DFT results

α-cristobalite SiO2(101) with 4.9 single silanols per nm², adsorbed product of the step O-H* + HfCp2Me2 → O-Hf(C5H5)2Me* + CH4, coverage 0.61 per nm² by r2SCAN on r2SCAN+rVV10 geometries (remark: the product may have lower forms) => shift of the vacuum level by the adsorbate (relative to the adsorbate-free surface) -0.65 eV